DFT results

| compound | space group | theory | result |
|---|---|---|---|
| Ag2AlAsS4 | P1 | r2SCAN | mean Bader charge (Ag) 0.44 e; mean Bader charge (Al) 2.32 e; mean Bader charge (As) 0.90 e; mean Bader charge (S) -1.02 e |
| orthorhombic GdNi$_5$Si$_3$ | Pnma, #62 | r2SCAN | mean Bader charge (Gd) 1.57 e; mean Bader charge (Ni) -0.40 e; mean Bader charge (Si) 0.14 e |
| tetragonal CaCe$_2$S$_2$F$_4$ | I4/mmm, #139 | r2SCAN | mean Bader charge (Ca) 1.70 e; mean Bader charge (Ce) 2.06 e; mean Bader charge (S) -1.24 e; mean Bader charge (F) -0.84 e |
| tetragonal Rh$_5$In$_4$Sn | P4/mmm, #123 | r2SCAN | mean Bader charge (Rh) -0.69 e; mean Bader charge (In) 0.68 e; mean Bader charge (Sn) 0.73 e |
| tetragonal Ni$_5$AlSi | P4/mmm, #123 | r2SCAN | mean Bader charge (Ni) -0.53 e; mean Bader charge (Al) 2.01 e; mean Bader charge (Si) 0.64 e |
| monoclinic Ni$_4$Cu$_3$Zn$_2$ | C2/m, #12 | r2SCAN | mean Bader charge (Ni) -0.13 e; mean Bader charge (Cu) -0.02 e; mean Bader charge (Zn) 0.28 e |
| NiSeCl | Pmmn | r²SCAN+rVV10 | mean Bader charge (Ni) 0.70 e; mean Bader charge (Se) -0.22 e; mean Bader charge (Cl) -0.48 e |
| orthorhombic YNb$_2$N$_4$ | Cmcm, #63 | r2SCAN | mean Bader charge (Y) 2.03 e; mean Bader charge (Nb) 2.32 e; mean Bader charge (N) -1.67 e |
| trigonal CaFeTeO$_6$ | P$\bar{3}$1c, #163 | r²SCAN+U | mean Bader charge (Ca) 1.69 e; mean Bader charge (Fe) 1.98 e; mean Bader charge (Te) 3.43 e; mean Bader charge (O) -1.18 e |
| orthorhombic K$_5$TcO$_4$Cl$_2$ | Amm2, #38 | r2SCAN | mean Bader charge (K) 0.85 e; mean Bader charge (Tc) 2.09 e; mean Bader charge (O) -1.16 e; mean Bader charge (Cl) -0.84 e |
| NaGaTe₂ | I4/mcm, No. 140 | r²SCAN+rVV10 | mean Bader charge (Na) 0.86 e; mean Bader charge (Ga) 0.70 e; mean Bader charge (Te) -0.78 e |
| orthorhombic RbVBr$_5$ | Imm2, #44 | r²SCAN+U+rVV10 | mean Bader charge (Rb) 0.88 e; mean Bader charge (V) 1.70 e; mean Bader charge (Br) -0.51 e |
| trigonal CeCr(AsO$_4$)$_2$ | P$\bar{3}$, #147 | r²SCAN+U | mean Bader charge (Ce) 2.27 e; mean Bader charge (Cr) 1.96 e; mean Bader charge (As) 2.83 e; mean Bader charge (O) -1.24 e |
| orthorhombic Li$_3$Pd$_2$Sn | Fddd, #70 | r2SCAN | mean Bader charge (Li) 0.85 e; mean Bader charge (Pd) -1.17 e; mean Bader charge (Sn) -0.22 e |
| hexagonal Ti$_6$RhAs$_2$ | P$\bar{6}$2m, #189 | r2SCAN | mean Bader charge (Ti) 1.06 e; mean Bader charge (Rh) -2.52 e; mean Bader charge (As) -1.92 e |
| orthorhombic La$_2$FeN$_3$ | Immm, #71 | r2SCAN | mean Bader charge (La) 1.84 e; mean Bader charge (Fe) 1.06 e; mean Bader charge (N) -1.58 e |
| monoclinic Sc$_2$Pd$_3$Au$_4$ | C2/m, #12 | r2SCAN | mean Bader charge (Sc) 1.70 e; mean Bader charge (Pd) -0.38 e; mean Bader charge (Au) -0.56 e |
| tetragonal Pd$_9$AuSn$_2$ | P4/mmm, #123 | r2SCAN | mean Bader charge (Pd) -0.18 e; mean Bader charge (Au) -0.19 e; mean Bader charge (Sn) 0.89 e |
| monoclinic Sn$_3$IrS$_8$ | C2/m, #12 | r²SCAN+rVV10 | mean Bader charge (Sn) 1.61 e; mean Bader charge (Ir) 0.68 e; mean Bader charge (S) -0.69 e |
| TaNb6Bi | Pm-3 | r2SCAN | mean Bader charge (Ta) -0.24 e; mean Bader charge (Nb) 0.22 e; mean Bader charge (Bi) -1.05 e |
| rhombohedral Y$_6$Al$_7$ | R$\bar{3}$m, #166 | r2SCAN | mean Bader charge (Y) 1.01 e; mean Bader charge (Al) -0.87 e |
| orthorhombic Ga$_3$Sn$_5$ | Cmmm, #65 | r2SCAN | mean Bader charge (Ga) -0.03 e; mean Bader charge (Sn) 0.02 e |
| tetragonal ScCu$_6$Si$_2$ | P4/mmm, #123 | r2SCAN | mean Bader charge (Sc) 1.61 e; mean Bader charge (Cu) -0.14 e; mean Bader charge (Si) -0.38 e |
| orthorhombic SrCaAu$_3$ | Cmcm, #63 | r2SCAN | mean Bader charge (Sr) 1.47 e; mean Bader charge (Ca) 1.41 e; mean Bader charge (Au) -0.96 e |
| Hf3ZrAl2 | Fmm2 | r2SCAN | mean Bader charge (Hf) 0.59 e; mean Bader charge (Zr) 0.89 e; mean Bader charge (Al) -1.33 e |
| Ca5Mg4Rh4 | I4/m | r2SCAN | mean Bader charge (Ca) 1.25 e; mean Bader charge (Mg) 1.33 e; mean Bader charge (Rh) -2.89 e |
| monoclinic Pt$_3$AuB | C2/m, #12 | r2SCAN | mean Bader charge (Pt) -0.19 e; mean Bader charge (Au) 0.04 e; mean Bader charge (B) 0.53 e |
| hexagonal TiTa$_3$B$_8$ | P6/mmm, #191 | r2SCAN | mean Bader charge (Ti) 1.51 e; mean Bader charge (Ta) 1.53 e; mean Bader charge (B) -0.76 e |
| orthorhombic C$_4$H$_3$KO$_4$ | Pbcm, #57 | r²SCAN+rVV10 | mean Bader charge (K) 0.89 e; mean Bader charge (H) 0.27 e; mean Bader charge (C) 0.83 e; mean Bader charge (O) -1.26 e |
| cubic FeNiRuGe | F$\bar{4}$3m, #216 | r2SCAN | mean Bader charge (Fe) 0.58 e; mean Bader charge (Ni) -0.10 e; mean Bader charge (Ru) -0.60 e; mean Bader charge (Ge) 0.13 e |
| monoclinic Ca$_2$LaBiO$_6$ | P2$_1$/c, #14 | r2SCAN | mean Bader charge (Ca) 1.60 e; mean Bader charge (La) 2.13 e; mean Bader charge (Bi) 2.58 e; mean Bader charge (O) -1.32 e |
| Mn2Ru | Fd-3m | r2SCAN | mean Bader charge (Mn) 0.25 e; mean Bader charge (Ru) -0.50 e |